We ran r2SCAN with semicore states on an O atom (bonded to 3 In at 2.08 to 2.13 Å) in amorphous InGaZnO4 of low density (5.53 g/cm³) (defect-free, quenched sample 8) (remark: such values missed their lab check; a learned potential made the glass) and found that its quadrupole coupling C_Q of ¹⁷O is 3.86 MHz.